First-principles data

## AlFeCsH6 [#149]
the Bethe-Salpeter equation (on r²SCAN's bands) results
binding energy of the lowest singlet exciton by the Bethe-Salpeter equation: 1.060 eV
height of the first bright exciton above the lowest singlet: 673 meV
separation of the lowest singlet from the first that isn't dark: 0.000 meV
total oscillator strength of the first bright exciton: 0.43 per nm³
best-polarised oscillator strength of the first bright exciton: 0.6 per nm³
height of the lowest singlet exciton above the lowest triplet: 334.9 meV

## CsBrCl2 (cesium dichlorobromide) [#194]
the Bethe-Salpeter equation (on r²SCAN's bands) results
binding energy of the lowest singlet exciton by the Bethe-Salpeter equation: 1.934 eV
height of the lowest singlet exciton above the lowest triplet: 568.0 meV
best-polarised oscillator strength of the first bright exciton: 40.3 per nm³
total oscillator strength of the first bright exciton: 13.45 per nm³
separation of the lowest singlet from the first that isn't dark: 932 meV
height of the first bright exciton above the lowest singlet: 1263 meV

## Si(SeO3)2 [P21/c]
the Bethe-Salpeter equation (on r²SCAN's bands) results
binding energy of the lowest singlet exciton by the Bethe-Salpeter equation: 1.076 eV
height of the first bright exciton above the lowest singlet: 0.000 meV
separation of the lowest singlet from the first that isn't dark: 0.000 meV
total oscillator strength of the first bright exciton: 1.41 per nm³
best-polarised oscillator strength of the first bright exciton: 4.2 per nm³
height of the lowest singlet exciton above the lowest triplet: 757.4 meV

## C10H8B2F2 [#2]
the Bethe-Salpeter equation (on r²SCAN's bands) results
binding energy of the lowest singlet exciton by the Bethe-Salpeter equation: 0.705 eV
height of the first bright exciton above the lowest singlet: 0.000 meV
separation of the lowest singlet from the first that isn't dark: 0.000 meV
total oscillator strength of the first bright exciton: 2.20 per nm³
best-polarised oscillator strength of the first bright exciton: 6.6 per nm³

## W2Sn3O9 [#14]
the Bethe-Salpeter equation (on r²SCAN's bands) results
binding energy of the lowest singlet exciton by the Bethe-Salpeter equation: 0.688 eV
height of the first bright exciton above the lowest singlet: 29 meV
separation of the lowest singlet from the first that isn't dark: 29 meV
total oscillator strength of the first bright exciton: 0.60 per nm³
best-polarised oscillator strength of the first bright exciton: 1.8 per nm³
height of the lowest singlet exciton above the lowest triplet: 186.9 meV

## B2P2O7F2 [R-3], gap: G0W0
the Bethe-Salpeter equation (on r²SCAN's bands) results
binding energy of the lowest singlet exciton by the Bethe-Salpeter equation: 1.641 eV
height of the first bright exciton above the lowest singlet: 347 meV
separation of the lowest singlet from the first that isn't dark: 347 meV
height of the lowest singlet exciton above the lowest triplet: 436.0 meV

## C10H17 [#2]
the Bethe-Salpeter equation (on r²SCAN's bands) results
binding energy of the lowest singlet exciton by the Bethe-Salpeter equation: 1.042 eV
height of the lowest singlet exciton above the lowest triplet: 2051.7 meV
separation of the lowest singlet from the first that isn't dark: 109 meV

## Sn(C2H6)(HF)2F2·2H2O [#1], gap: G0W0
the Bethe-Salpeter equation (on r²SCAN's bands) results
binding energy of the lowest singlet exciton by the Bethe-Salpeter equation: 1.761 eV
height of the first bright exciton above the lowest singlet: 0.000 meV
separation of the lowest singlet from the first that isn't dark: 0.000 meV
total oscillator strength of the first bright exciton: 2.54 per nm³
best-polarised oscillator strength of the first bright exciton: 7.6 per nm³
height of the lowest singlet exciton above the lowest triplet: 1718.5 meV

## zircon-type NbBO4, gap: HSE06
the Bethe-Salpeter equation (on r²SCAN's bands) results
binding energy of the lowest singlet exciton by the Bethe-Salpeter equation: 0.526 eV
height of the first bright exciton above the lowest singlet: 0.000 meV
separation of the lowest singlet from the first that isn't dark: 0.000 meV
total oscillator strength of the first bright exciton: 0.34 per nm³
best-polarised oscillator strength of the first bright exciton: 1.0 per nm³
height of the lowest singlet exciton above the lowest triplet: 89.6 meV

## InNa3Cs2O4 [#14]
the Bethe-Salpeter equation (on r²SCAN's bands) results
binding energy of the lowest singlet exciton by the Bethe-Salpeter equation: 0.579 eV
height of the lowest singlet exciton above the lowest triplet: 281.7 meV
best-polarised oscillator strength of the first bright exciton: 1.7 per nm³
total oscillator strength of the first bright exciton: 0.57 per nm³
separation of the lowest singlet from the first that isn't dark: 0.000 meV
separation of the first bright exciton from the lowest singlet: 0.000 meV

## GeTe2S8O18F6 [#2]
the Bethe-Salpeter equation (on r²SCAN's bands) results
binding energy of the lowest singlet exciton by the Bethe-Salpeter equation: 1.455 eV
height of the first bright exciton above the lowest singlet: 0.000 meV
separation of the lowest singlet from the first that isn't dark: 0.000 meV
total oscillator strength of the first bright exciton: 0.31 per nm³
best-polarised oscillator strength of the first bright exciton: 0.9 per nm³
height of the lowest singlet exciton above the lowest triplet: 1681.9 meV

## AlGaCa2Li2N4 [#4]
the Bethe-Salpeter equation (on r²SCAN's bands) results
binding energy of the lowest singlet exciton by the Bethe-Salpeter equation: 0.292 eV
separation of the lowest singlet from the first that isn't dark: 0.000 meV
height of the lowest singlet exciton above the lowest triplet: 24.4 meV

## AcKS2 [#227]
the Bethe-Salpeter equation (on r²SCAN's bands) results
binding energy of the lowest singlet exciton by the Bethe-Salpeter equation: 0.400 eV
height of the lowest singlet exciton above the lowest triplet: 80.2 meV
separation of the lowest singlet from the first that isn't dark: 121 meV
height of the first bright exciton above the lowest singlet: 147 meV

## TiGeO4 [P21212]
the Bethe-Salpeter equation (on r²SCAN's bands) results
binding energy of the lowest singlet exciton by the Bethe-Salpeter equation: 0.476 eV
height of the first bright exciton above the lowest singlet: 53 meV
separation of the lowest singlet from the first that isn't dark: 8 meV
total oscillator strength of the first bright exciton: 0.17 per nm³
best-polarised oscillator strength of the first bright exciton: 0.5 per nm³
height of the lowest singlet exciton above the lowest triplet: 44.8 meV

## NbAl3Li4O8 [#160], gap: G0W0
the Bethe-Salpeter equation (on r²SCAN's bands) results
binding energy of the lowest singlet exciton by the Bethe-Salpeter equation: 0.567 eV
height of the first bright exciton above the lowest singlet: 0.000 meV
separation of the lowest singlet from the first that isn't dark: 0.000 meV
total oscillator strength of the first bright exciton: 1.02 per nm³
best-polarised oscillator strength of the first bright exciton: 1.5 per nm³
height of the lowest singlet exciton above the lowest triplet: 119.5 meV

## Mg6NO10H7F4 [#4]
the Bethe-Salpeter equation (on r²SCAN's bands) results
binding energy of the lowest singlet exciton by the Bethe-Salpeter equation: 2.554 eV
separation of the lowest singlet from the first that isn't dark: 2554 meV
height of the lowest singlet exciton above the lowest triplet: 479.2 meV

## Na3TaO4 (sodium orthotantalate) [#13], gap: G0W0
the Bethe-Salpeter equation (on r²SCAN's bands) results
binding energy of the lowest singlet exciton by the Bethe-Salpeter equation: 1.923 eV
height of the first bright exciton above the lowest singlet: 125 meV
separation of the lowest singlet from the first that isn't dark: 21 meV
total oscillator strength of the first bright exciton: 0.14 per nm³
best-polarised oscillator strength of the first bright exciton: 0.4 per nm³
height of the lowest singlet exciton above the lowest triplet: 485.8 meV

## fluorite-type strontium bromide, gap: G0W0
the Bethe-Salpeter equation (on r²SCAN's bands) results
binding energy of the lowest singlet exciton by the Bethe-Salpeter equation: 0.641 eV
height of the first bright exciton above the lowest singlet: 394 meV
separation of the lowest singlet from the first that isn't dark: 394 meV
total oscillator strength of the first bright exciton: 9.15 per nm³
best-polarised oscillator strength of the first bright exciton: 9.1 per nm³

## AlGaH4S2BrCl5 [#1], gap: G0W0
the Bethe-Salpeter equation (on r²SCAN's bands) results
binding energy of the lowest singlet exciton by the Bethe-Salpeter equation: 1.530 eV
height of the first bright exciton above the lowest singlet: 0.000 meV
separation of the lowest singlet from the first that isn't dark: 0.000 meV
total oscillator strength of the first bright exciton: 0.11 per nm³
best-polarised oscillator strength of the first bright exciton: 0.3 per nm³
height of the lowest singlet exciton above the lowest triplet: 354.6 meV

## ordered Ge0.5Si0.5F3 [#15]
the Bethe-Salpeter equation (on r²SCAN's bands) results
binding energy of the lowest singlet exciton by the Bethe-Salpeter equation: 1.486 eV
height of the first bright exciton above the lowest singlet: 0.000 meV
separation of the lowest singlet from the first that isn't dark: 0.000 meV
total oscillator strength of the first bright exciton: 5.95 per nm³
best-polarised oscillator strength of the first bright exciton: 17.9 per nm³
height of the lowest singlet exciton above the lowest triplet: 2089.1 meV

## CaHBr (calcium hydride bromide) [#129]
the Bethe-Salpeter equation (on r²SCAN's bands) results
binding energy of the lowest singlet exciton by the Bethe-Salpeter equation: 0.523 eV
separation of the lowest singlet from the first that isn't dark: 44 meV
height of the lowest singlet exciton above the lowest triplet: 447.1 meV

## Ba3PdO4 [I4/mmm]
the Bethe-Salpeter equation (on r²SCAN's bands) results
binding energy of the lowest singlet exciton by the Bethe-Salpeter equation: 1.494 eV
height of the first bright exciton above the lowest singlet: 1214 meV
separation of the lowest singlet from the first that isn't dark: 1214 meV
total oscillator strength of the first bright exciton: 0.77 per nm³
best-polarised oscillator strength of the first bright exciton: 1.2 per nm³
height of the lowest singlet exciton above the lowest triplet: 422.4 meV

## BNH [#8]
the Bethe-Salpeter equation (on r²SCAN's bands) results
binding energy of the lowest singlet exciton by the Bethe-Salpeter equation: 1.230 eV
height of the first bright exciton above the lowest singlet: 0.000 meV
separation of the lowest singlet from the first that isn't dark: 0.000 meV
total oscillator strength of the first bright exciton: 9.63 per nm³
best-polarised oscillator strength of the first bright exciton: 28.9 per nm³
height of the lowest singlet exciton above the lowest triplet: 146.0 meV

## BeB2CN4 [P1]
the Bethe-Salpeter equation (on r²SCAN's bands) results
binding energy of the lowest singlet exciton by the Bethe-Salpeter equation: 0.743 eV
height of the first bright exciton above the lowest singlet: 0.000 meV
separation of the lowest singlet from the first that isn't dark: 0.000 meV
total oscillator strength of the first bright exciton: 4.54 per nm³
best-polarised oscillator strength of the first bright exciton: 13.6 per nm³
height of the lowest singlet exciton above the lowest triplet: 319.6 meV